First-principles data

formula & system & theory & remark & conduction band minimum below the vacuum level [eV] \\
\hline
ordered In$_{0.5}$Ga$_{0.5}$Se & 2D form & PBEsol+D3 & doubtful & 4.15 \\
CdMnCl$_4$ & 2D form & PW91 & - & 4.46 \\
TiHf$_2$S$_6$ & 2D form & GGA-PBEsol & - & 5.58 \\
GeSb$_2$Te$_4$ & 2D form & LDA & doubtful & 4.85 \\
As$_2$Se$_3$ & 2D form & GGA-PBEsol & - & 4.61 \\
BiInSe3 & sheet, +3% biaxial strain in its plane & GGA-PBEsol & doubtful & 4.99 \\
C & 2D form, +1.5% uniaxial strain in its plane, at right angles to a shortest lattice vector & r²SCAN & - & 4.32 \\
CrPS$_4$ & 2D form, -1% biaxial strain in its plane & GGA-PBEsol & - & 4.98 \\
Ga4TeSeS2 & freestanding sheet & r²SCAN & doubtful & 3.65 \\
SnGeBi$_4$Te$_8$ & 2D form & GGA-PBE & doubtful & 5.02 \\
BiSb$_3$Se$_3$Te$_3$ & 2D form, +3% uniaxial strain in its plane, at right angles to a shortest lattice vector, other dimensions held & GGA-PBEsol & doubtful & 4.96 \\
InTe & 2D form & r2SCAN+D4 & - & 3.73 \\
GeSe2 & sheet, +3.2% biaxial strain in its plane & GGA-PBEsol & - & 5.93 \\
SnS$_2$ & 2D form, +4% uniaxial strain along a shortest lattice vector, other dimensions held & r2SCAN+D3(BJ) & - & 5.42 \\
Sb6SSe2Te6 & sheet & GGA-PBEsol & doubtful & 4.17 \\
Bi$_2$As$_2$SeTe$_5$ & 2D form & LDA & doubtful & 4.44 \\
ScSbSeTe$_2$ & 2D form & LDA & doubtful & 5.27 \\
SnGeSSe & 2D form, +2% biaxial strain in its plane & GGA-PBEsol & doubtful & 3.91 \\
LiScCl4 & sheet & r²SCAN & - & 4.68 \\
GeSSe & sheet & HSE06+D3(BJ) & doubtful & 5.66 \\
Ge$_2$NI & 2D form & PW91 & - & 4.30 \\
ordered W$_{0.5}$Mo$_{0.5}$S$_2$ & 2D form, +0.75% biaxial strain in its plane & PBEsol+SOC & - & 4.13 \\
WTeSe & 2D form & GGA-PBE & - & 3.50 \\
ordered MoS$_{0.5}$Se$_{1.5}$ & 2D form & HSE06@PBE & doubtful & 3.24 \\